Calculated properties

With r²SCAN+rVV10, we obtain for the reaction N-H* + V(NMe2)4 → N-V(NMe2)3* + HNMe2 (first ligand exchange) on β-Si3N4(0001) terminated with 6.0 NH2 and 6.0 NH groups per nm² (1.50 nm² cell) a H-N distance at the transition state (a bond that the reaction forms) of 1.20 Å, a V-N distance at the transition state (a bond that the reaction forms) of 2.52 Å, a N-H distance at the transition state (a bond that the reaction breaks) of 1.41 Å, a V-N distance at the transition state (a bond that the reaction breaks) of 2.09 Å and a lower bound on the transition state's imaginary frequency of 808 cm-1.
With HISS, we obtain for Sc on Al's site next to a vacancy of Al in wurtzite AlN (space group P63mc) (net spin 3 μB at charge 0 and 2 μB at charge -1) (remark: the spin is unsure; such values missed their lab check) an emission width at 0 K (electron capture at charge 0) of 0.53 eV.
Calculations on the reaction Ru(C6H6)(chd)* → Ru(cyclo[CH2CHCHCHCHCH])(C6H6)* + H* on Ru(10-15) precovered with 5.9 NH per nm² (1.69 nm² cell, chd: 1,3-cyclohexadiene) with harmonic transition-state theory on optB88-vdW//rev-vdW-DF2 (remark: the same calculation in rev-vdW-DF2 missed its lab check on clean surfaces' barriers; the barrier may be far too high, as the path may not begin at the reactant's lowest pose; the layer rearranges into a higher form than its reference, and a lower one may exist; the search may have missed a lower arrangement of the layer; DFT didn't follow the whole path; may be too fast, as any rise to the separated fragments isn't counted) yield a log10 of the reaction probability per collision from the gas (300 °C, if the layer doesn't block it) of 0.0.
Calculations on an O atom (neighbours Zn at 1.93 Å (which has 4 O), Zn at 2.04 Å (4 O), In at 2.21 Å (5 O), In at 2.47 Å (6 O); 2.46 Å from the defect) at an O vacancy (charge 0; the missing O was bonded to 2 In and 2 Zn; nearest metals Zn at 1.7 Å, In at 1.8 Å, In at 2.1 Å, Zn at 2.3 Å and Zn at 3.0 Å) in indium zinc oxide (amorphous, 1 In per 1 Zn) (1 eV broadening, energy scale calibrated to ZnO's measured peak) with LAK with a full core hole on r²SCAN geometries (remark: not checked against measurements; a learned potential made the glass) yield a peak cross-section of the O K-edge absorption (1st of 2 peaks) of 1.09 Mb and a peak cross-section of the O K-edge absorption (2nd of 2 peaks) of 0.57 Mb.
With rev-vdW-DF2, we obtain for surface-bound CH3OH on aluminum-terminated NiAl(100) a shortest bond from adsorbate O to surface Al of 1.96 Å, a C-H bond length within the adsorbate of 1.10 Å, a C-O bond length within the adsorbate of 1.46 Å and a O-H bond length within the adsorbate of 1.00 Å.
Calculations on an O atom (bonded to 1 Ga and 3 Zn at 1.82 to 2.11 Å) in gallium zinc oxide (amorphous, 1 Ga per 2 Zn) (defect-free, quenched sample 3) with r²SCAN with semicore states (remark: such values missed their lab check; a learned potential made the glass) yield a quadrupole coupling C_Q of ¹⁷O of -2.13 MHz.
With DD-PBE0 on HSE06 geometries, we obtain for the W-Y pair (W_{Hf}–Y_{Hf}) in m-HfO2 (charge -1, spin 1, about C1 symmetry, nucleus: Hf with 7 O at 2.05 to 2.25 Å, 3.41 Å from the atom with the most spin) a net spin on the atom (in its Voronoi cell) of 0.004 electrons.
With LDA, we obtain for a bilayer of MoSiGeN4 (N-Ge-N-Mo-N-Si-N from the bottom) on MoSiGeN4 (N-Si-N-Mo-N-Ge-N from the bottom) sliding from AbBcBbA BaAcAaB to AbBcBbA CbBaBbC stacking (sites lettered from the bottom, anions in capitals) (remark: not checked against measurements; the LDA lacks long-range dispersion) an interlayer binding energy (in AbBcBbA BaAcAaB stacking) of 11.83 meV/Å².
Calculations on the Hf-vacancy pair (Hf_{Al}–V_{Al}) in rhombohedral LaAlO3 (space group R-3c, no. 167) (charge -2) with r²SCAN yield a Bader charge of O (one atom 4.0 Å from the defect's centre) of -1.44 e, a Bader charge of Al (mean over 3 atoms 4.3 Å from the defect's centre) of 2.51 e and a Bader charge of La (mean over 3 atoms 4.5 Å from the defect's centre) of 2.13 e.
Calculations on randomly placed interstitial B atoms in CuAl2 intermetallic (space group I4/mcm, no. 140) (6.2 per 100 lattice sites) with GGA-PBEsol (remark: the interstitials may not be on their most stable site) yield a root-mean-square displacement of the atoms from their lattice sites of 0.24 Å, a largest principal strain against the perfect crystal at equal volume (in any cell, uncertain by up to 2 points) of 2.5 %, a mean number of Al neighbors of an interstitial of 4.9 and a mean number of Cu neighbors of an interstitial of 2.7.
Calculations on the Zn-Cr pair (Zn_{Si}–Cr_{i}) in Si (charge +1, spin 3/2, about C3v symmetry, nucleus: Cr with 1 Zn at 2.45 Å and 9 Si at 2.57 to 2.87 Å, part of the defect and with the most spin) with r²SCAN on HSE06 geometries (remark: may be spin-contaminated) yield a net spin on the atom (in its Voronoi cell) of 3.305 electrons.
Calculations on a Ga atom (bonded to 5 O; 3.57 Å from the defect) at an O vacancy (charge +2; the missing O was bonded to 3 Ga and 1 Zn; nearest metals Ga at 2.1 Å, Ga at 2.3 Å, Ga at 2.3 Å, Zn at 2.4 Å and Ga at 3.0 Å) in amorphous indium gallium zinc oxide with an atomic ratio of In:Ga:Zn = 1:3:2 with HSE06 on r²SCAN geometries (remark: such values missed their lab check; a learned potential made the glass) yield a quadrupole coupling C_Q of ⁷¹Ga of -5.5 MHz.
Calculations on a neutral Sn atom on C's site in H-covered diamond(001)-2×1 (1.01 nm² cell) with ωB97M-V//r²SCAN+rVV10 (remark: r2SCAN+rVV10 missed its lab check; includes a rearrangement of the surface) yield a segregation energy from the ninth atomic layer to the sixth atomic layer (negative if favourable) of -0.10 eV.
With GGA-PBEsol, we obtain for Si lattice diffusion in bcc W (remark: the same calculation in r2SCAN missed its lab check) a migration barrier of the pair of substitutional Si and a vacancy on W sites of 1.84 eV.
With r²SCAN, we obtain for Na diffusion via vacancies in ruthenium silicide RuSi (space group Pm-3m, no. 221) (on Si's site, paired with a vacancy of Si) a Bader charge of Na (at the transition state) of 0.73 e, a magnetic moment of Na (at the transition state) of 0 μB, a relaxation volume (at the transition state) of 2.4 Å³ and a shortest Na-Ru distance (at the transition state) of 2.36 Å.
With TASK on r²SCAN geometries, we obtain for heavily doped GaP (F-43m) with 3.12% substitution of P by Si ([Si] = 7.7×10²⁰ cm⁻³) (periodic array of neutral dopants, at the undoped r2SCAN lattice, no spin-orbit coupling) (remark: the same calculation in HSE06 missed its lab check) an optical effective mass of the holes of 0.440 m_e and a unscreened plasma energy of 1.55 eV.